The reaction Hf* + TiCl4(g) → [1 Ti in Hf's place]* + HfCl4(g) at a top Hf atom (originally bonded to 5 O) on clean surface of amorphous HfO₂ (lateral cell area of 1.19 nm²) was studied in HSE06-D3(BJ)//r2SCAN+rVV10 (remark: not checked against measurements; one patch of a glass that a learned potential made), where its reaction energy of the conversion equals 0.32 eV.
Within PBE0-D3(BJ)//ωB97X-D3(BJ), the gas-phase dissociation SiH2(NCMe) → SiH(NCMe) + H (NCMe: acetonitrile) (remark: not checked against measurements) is found to have a bond dissociation energy at 0 K of 2.94 eV.
Within PBEsol on HSE06 geometries, C on O's site in monoclinic ZrO2 (space group P21/c) (charge -1, spin 1/2, on the O site with 4 Zr at a mean 2.21 Å, about C1 symmetry, nucleus: Zr with 6 O at 2.05 to 2.31 Å and 1 C at 2.28 Å, 2.28 Å from the atom with the most spin) (remark: this charge is never the stable one; the isotropic part lacks core polarization) is found to have an axial ⁹¹Zr hyperfine coupling b (A∥ = a + 2b) of -17.7 MHz.
Within r2SCAN with a full core hole, an O atom (neighbours In at 2.06 Å (which has 4 O), In at 2.21 Å (4 O), In at 2.24 Å (5 O); 2.84 Å from the defect) at an O vacancy (charge 0; the missing O was bonded to 3 In; nearest metals In at 1.7 Å, In at 2.0 Å, In at 2.6 Å, In at 3.8 Å and In at 3.8 Å) in non-crystalline In₂O₃ (spectral broadening 1 eV, measured ZnO peak used as the energy calibration standard) (remark: such values missed their lab check; a learned potential made the glass; it may ionize in a larger cell) is found to have an onset of the O K-edge absorption (where the cross-section reaches 0.25 Mb) of 530.33 eV, a centroid of the O K-edge absorption (over 528 to 548 eV) of 538.09 eV, a peak energy of the O K-edge absorption (1st of 6 peaks) of 531.6 eV, a peak energy of the O K-edge absorption (2nd of 6 peaks) of 535.3 eV, a peak energy of the O K-edge absorption (3rd of 6 peaks) of 536.9 eV and a peak energy of the O K-edge absorption (4th of 6 peaks) of 539.7 eV.